With HSE, we obtain for GaYH6 (R-3m, No. 166) (+2% biaxial strain parallel to (0001), zero out-of-plane strain) (remark: without LO-TO splitting) an ω_max(Γ) of 1632 cm-1. With PET-OMAD-S (machine-learned potential), we obtain for ZnLi7 (Fm-3m, No. 225) (remark: without LO-TO splitting) an ω_max(Γ) of 394 cm-1. Calculations on Sn4GeSi3 (R3m, No. 160) (sheared by +4.5% between the [1-100] and [0001] axes) with GGA-PBEsol (remark: without LO-TO splitting) yield an ω_max(Γ) of 432 cm-1. Calculations on BiY2O2 (I4/mmm, No. 139) ((100) plane strained biaxially by -2.4%) with r²SCAN (remark: without LO-TO splitting) yield an ω_max(Γ) of 547 cm-1.